We ran r2SCAN+D3(BJ) on an antimony atom occupying a tellurium lattice site in CdI2-type zirconium(IV) telluride (1-in-18 replacement) and found that its substitution energy is 1.4 eV. When a sulfur atom occupying a nitrogen lattice site (next to 2 Al) in monoclinic In₂Al₂N₃P (No. 8) (1-in-12 replacement) is calculated with RPBE (remark: doubtful: it includes the strain energy of another functional's geometry), the substitution energy is 0.0 eV. We ran GGA-PBEsol on a phosphorus atom occupying a sulfur lattice site (next to 2 Cd and 2 Hg) in orthorhombic Cd₃HgS₂Se₂ (No. 25) (1-in-8 replacement) and found that its substitution energy is 1.7 eV. When Mg substituting for Al in ScAl2Ga3As6 (P31m) (1 in 6) is calculated with GGA-PBEsol (remark: doubtful), the substitution energy is 0.9 eV.